We ran r²SCAN on a defect pair of B incorporated on the Ga sublattice and O incorporated on the N sublattice in wurtzite GaN [P6_3mc] (charge +1, Cs symmetry, local vibrational mode: the highest of 10) and found that its isotope shift of the harmonic wavenumber (¹⁰B in place of ¹¹B at the defect's B) is 31.1 cm-1.